Task: estimate the r2SCAN result for yaroshevskite (V4Cu9O18Cl2).
Answer: elastic constant (C45) -6.9 GPa, elastic constant (C46) 2.3 GPa and elastic constant (C56) -16.2 GPa

Task: estimate the r2SCAN result for MoNi3Te4 (space group P-43m, cubic).
Answer: sizes of spin moments (with spin-orbit coupling, Ni) 0.38 μB and net spin moment (with spin-orbit coupling) 1.67 μB per formula unit

Task: estimate the r2SCAN result for Sc4NS2 (space group Cmmm).
Answer: unscreened plasma energy of free electrons 3.02 eV, least unscreened plasma energy over polarisations 1.94 eV, lowest plasmon 12.84 eV, plasmonic quality −ε1/ε2 at 633 nm 0.16, sunlight absorbed by an opaque piece 49 % and daylight through a 10 nm film 44 %

Task: estimate the r2SCAN+rVV10 result for HfAg3NaSe4 (space group P-43m, cubic).
Answer: distance to the next valence band 0.00 eV

Task: estimate the r2SCAN result for Au4Nb (space group I4/mmm, tetragonal).
Answer: volume 18 Å³ per atom

As measured, Pd2As (palladoarsenide, P2/m) has a density of 10.42 g/cm³ (calculated from X-ray cell).
Q: What does r2SCAN give for Pd2As (space group Cmc21, orthorhombic)?
A: The shear modulus is 31.6 GPa, the Young's modulus is 87.6 GPa, the Poisson ratio is 0.38, the density is 10.2 g/cm³, the hydrostatic bulk modulus is 118 GPa and the universal anisotropy index is 1.5.

Task: estimate the r2SCAN result for RuMg2La (space group Cmcm, orthorhombic).
Answer: interband ε2 (3 eV) 10 and interband ε2 (5 eV) 4.8

Q: What does r2SCAN give for Ga4Ni5Y2 (space group Fmmm, orthorhombic)?
A: The field gradient Vzz (Y) is -4.30 ×10²¹ V/m², the field gradient's asymmetry (Y) is 0.87, the field gradient Vzz (Ga) is -8.96 ×10²¹ V/m², the field gradient's asymmetry (Ga) is 0.44, the quadrupole coupling size (Ga) is 37.0 MHz and the highest NQR line (Ga) is 19.1 MHz.

Task: estimate the r2SCAN result for WGaBiO6 (space group P-31c, trigonal).
Answer: quadrupole coupling size (O) 2.08 MHz and highest NQR line (O) 0.581 MHz

Q: What does r2SCAN shifted to the HSE06 gap give for ZnS (space group P3m1)?
A: The onset of direct absorption at 1 per μm is 3.43 eV, the calculated onset above band gap is 0.04 eV, the onset of direct absorption at 10 per μm is 4.64 eV, the direct absorption at 589 nm is 0.00 per μm and the efficiency of an ideal solar cell 0.5 μm thick by direct absorption is 1.5 %.

Q: What does r2SCAN give for Al3AgTi2 (space group R-3m, rhombohedral)?
A: The width of hyperbolic range is 0.00 eV and the mean interband ε2 from 800 to 2500 nm is 35.

Q: What does r2SCAN give for Al2Pt4Ni3 (space group C2/m, monoclinic)?
A: The log moment slope with log volume is 2.61 and the hydrostatic bulk modulus is 217 GPa.

Task: estimate the r2SCAN result for KRu(SO4)2 (space group C2/m).
Answer: net moment 0.0 μB per atom

Q: What does r2SCAN+rVV10 give for YOAt (space group P4/nmm, tetragonal)?
A: The calculated least direct gap is 3.53 eV, the calculated band gap with spin-orbit coupling is 2.44 eV and the calculated least direct gap with spin-orbit coupling is 2.67 eV.

Q: What does r2SCAN give for MgCrRu2 (space group P4/mmm)?
A: The states at the Fermi level per eV per atom of its element (Cr 3d) is 1.27 and the states at the Fermi level per eV per atom of its element (Ru 4d) is 0.68.

Q: What does r2SCAN+rVV10 give for α-TeI (space group P-1)?
A: The nearest neighbours (Te–I) is 2.76 Å and the nearest neighbours (Te–Te) is 2.81 Å.